formula  space group  theory  result
MnAlCr2Se6  R3  r²SCAN  slope of ln(magnetic moment) vs. ln(volume) 0.59; bulk modulus −V(∂P/∂V) 78.9 GPa
PtAuGa2  #26  r²SCAN  theoretical band gap including spin-orbit coupling 0.00 eV